Within HSE06 ΔSCF on r²SCAN+rVV10 geometries, a C atom (in C8H25N4Sn; bonded to 3 H and N; one of 8 alike) of reacted Sn(NMe2)4 (turned into C8H25N4Sn (with H from the slab, on Hf and O)) on surface-hydroxylated m-HfO₂(001) (7.6 OH_br/nm²) (adsorbed at an areal density of 0.95/nm²) (remark: its lab check passed, but had no case like this; other products may be lower) is found to have a C 1s binding energy (referenced to the vacuum level of the adsorbate-free surface, calibrated to one measured line) of 290.99 eV.
Within HSE06 ΔSCF on r²SCAN+rVV10 geometries, a C atom (bonded to 2 H, C and Al; one of 3 alike) of intact adsorbed AlEt3 on dried amorphous SiO₂ surface with strained, exposed Si and a free OH density of 1.4 nm⁻² (adsorbed at an areal density of 0.69/nm²) (remark: its lab check passed, but had no case like this; one small patch, and a learned potential made the glass; the surface is metastable, as it has a lower form; at best metastable, as a reacted form is lower) is found to have a C 1s binding energy (referenced to the vacuum level of the adsorbate-free surface, calibrated to one measured line) of 288.25 eV.